DFT results

crystal; case; method; remark; ΔE_bulk of the parent phase relative to the m-phase (P21/c) [meV per cation]
unsupported 6-cation-layer HfO2 (110) slab cleaved from the tetragonal P42/nmc phase; indexed on a 3.6 × 3.6 × 5.2 Å cell, bare, held to its symmetry; HSE06 on r²SCAN+rVV10 geometries; not checked against measurements; 154.7